According to r2SCAN+rVV10, a single Fe adatom at an A step (with a square microfacet) of Re(0001) has a dNN(Re) at the step foot of 2.48 angstrom, a q_Bader at the step foot of 0.24 e and a magnitude of the Hirshfeld spin moment at the step's foot of 2.94 μB.